baddeleyite-type HfO2, yttrium–hydrogen defect pair (Y_Hf–H_i), charge +1, spin 1/2, about C1 symmetry, nucleus: Hf with 7 O at 2.06 to 2.19 Å, 2.17 Å from the atom with the most spin; r2SCAN on HSE06 geometries (remark: the isotropic part lacks core polarization); ¹⁷⁷Hf isotropic hyperfine parameter a_iso: -16.1 MHz; ¹⁷⁷Hf anisotropic hyperfine parameter b (A∥ = a + 2b): -0.50 MHz